Formula & Symmetry & System & Theory & Remark & Result \\
\hline
AgAuSn$_{8}$ & C222, No. 21 & (100) in-plane biaxial strain of +1% & PET-OMat-S (machine-learned potential) & - & lowest Γ-point phonon frequency excluding acoustic modes (imaginary reported as negative) 24.89 cm^-1 \\
Ga$_{3}$Al$_{2}$As$_{4}$Sb & R3m, No. 160 & - & PET-OMat-S (machine-learned potential) & - & formation enthalpy -0.33 eV/atom \\
YInGaAlAs4 & Pm & - & LDA & - & hole effective mass m$_{h}$* harmonically averaged over directions 0.718 m_0 \\
LuY$_{4}$ & I4/m, No. 87 & - & PBEsol & - & ρλ perpendicular to the c-axis 12.97 10⁻¹⁶ Ω m²; product of resistivity and electron mean free path along the c direction 9.981 10⁻¹⁶ Ω m²; Poisson's ratio (Hill) 0.251; polycrystalline longitudinal elastic wave velocity v$_{l}$ 3.620 km/s; polycrystalline transverse sound velocity 2.087 km/s; elastic Debye temperature θ$_{D}$ 221.9 K \\
Ti$_{5}$Ir & Cmmm, No. 65 & - & HSE06 & - & mean atomic volume 16.1 Å³/atom \\
ordered Ti$_{2}$Mg$_{0.25}$Cd$_{0.75}$ & C2/m, No. 12 & - & HSE06 & - & mean atomic volume 18.3 Å³/atom \\
LaY$_{2}$Tl$_{3}$S$_{3}$TeSe$_{2}$ & Cm, No. 8 & - & HSE06 & - & formation enthalpy -1.56 eV/atom \\
CsRbK$_{2}$S$_{2}$ & P4mm, No. 99 & - & TASK & - & theoretical band gap 5.04 eV \\
B$_{4}$N$_{3}$P & Cm, No. 8 & (001) in-plane biaxial strain of -1.5% & GFN1-xTB (tight binding) & - & mean atomic volume 7.2 Å³/atom \\
In$_{4}$SiGe$_{3}$P$_{4}$ & Cm, No. 8 & - & r²SCAN & - & hole effective mass m$_{h}$* harmonically averaged over directions 0.132 m_0 \\
GeF4 & I-43m & at 1 GPa & vdW-DF3-opt1 & without LO-TO splitting & highest optical phonon frequency at Γ 725 cm^-1 \\
ruthenium monoboride & P6$_{3}$/mmc, No. 194 & - & PBEsol+SOC & - & mean atomic volume 9.9 Å³/atom \\
LaZn$_{2}$P$_{2}$ & I4/mmm, No. 139 & - & r²SCAN & - & room-temperature resistivity 41.8 μΩ cm \\
Sr2Fe2OS2Cl2 & I4/mmm & -1% uniaxial strain along [001] & PBEsol+DMFT & - & largest paramagnetic-state d-shell local moment at long times 3.830 μ_B; largest instantaneous d-shell magnetic moment 3.854 μ_B \\
SrMgZn2H4F4 & Cmmm & - & PET-MAD-S 1.6+D3(BJ) (machine-learned potential) & - & mean atomic volume 11.8 Å³/atom \\
Sr$_{2}$Se$_{3}$ & I4$_{1}$md, No. 109 & at a pressure of 4 GPa & HSE06 & - & mean atomic volume 26.0 Å³/atom \\